Simulation summary

alpha-gallium nitride, scandium–vacancy complex (ScGa–VGa), charge 0, spin 3/2, about Cs symmetry, nucleus: N with 3 Ga at 1.94 to 1.95 Å, 3.61 Å from the atom with the most spin; r2SCAN on HSE06 geometries (remark: in a test radical the isotropic part was over 25% off the all-electron value); isotropic ¹⁴N hyperfine coupling a 19.4 MHz; axial ¹⁴N hyperfine coupling b (A∥ = a + 2b) 11.8 MHz
h-BN (P63/mmc), Mg on B's site next to interstitial H, at the measured lattice, charge +1, spin 1/2, about C1 symmetry, nucleus: N with 3 B at 1.44 to 1.46 Å, 2.42 Å from the atom with the most spin; DD-PBE0 on HSE06 geometries; isotropic ¹⁴N hyperfine coupling a 7.37 MHz; axial ¹⁴N hyperfine coupling b (A∥ = a + 2b) 2.76 MHz; quadrupole coupling eQVzz/h of ¹⁴N 0.24 MHz; net spin on the atom (in its Voronoi cell) 0.045 electrons
wurtzite AlN (P63mc), Zr on Al's site next to a vacancy of Al, charge -1, spin 1/2, about C1 symmetry, nucleus: N with 4 Al at 1.89 to 1.90 Å, 2.89 Å from the atom with the most spin, the higher in isotropic coupling's size of 2 such; HSE06; isotropic ¹⁴N hyperfine coupling a 4.37 MHz; axial ¹⁴N hyperfine coupling b (A∥ = a + 2b) 2.03 MHz; quadrupole coupling eQVzz/h of ¹⁴N -0.05 MHz; net spin on the atom (in its Voronoi cell) 0.035 electrons; net s spin on the atom (in its PAW sphere) 0.002 electrons; net p spin on the atom (in its PAW sphere) 0.025 electrons
bixbyite indium oxide (No. 206), molybdenum–nitrogen complex (MoIn–NO), charge +1, spin 1/2, on the In site with 6 O at a mean 2.19 Å, about C1 symmetry, nucleus: N with 1 Mo at 1.76 Å and 3 In at 2.25 to 2.46 Å, part of the defect, 1.76 Å from the atom with the most spin; r2SCAN on HSE06 geometries (remark: in a test radical the isotropic part was over 25% off the all-electron value); isotropic ¹⁴N hyperfine coupling a -6.51 MHz; axial ¹⁴N hyperfine coupling b (A∥ = a + 2b) 1.85 MHz